Crystal; Case; Functional; Remark; Mean length of its Al-O bonds to the surface (before the kick) [Å]; Mean Al-F bond length within the group (before the kick) [Å]; Total Bader charge of the group (before the kick) [e]; Bader charge of the kicked Al (before the kick) [e]; Mean Bader charge of the O bonded to it (before the kick) [e]
reconstructed a-Al₂O₃ surface with OH, further modified with 1.8 HF per nm²; recoil ejection of AlF2 from the surface, surface-normal impulse toward the vacuum on all of AlF₂, linked to the slab by 2 Al–O bonds, its Al located 1.68 Å below the uppermost atom, 1.11 nm² cell at 0 K; r2SCAN; a learned potential made the glass; 1.79; 1.67; 0.77; 2.49; -1.67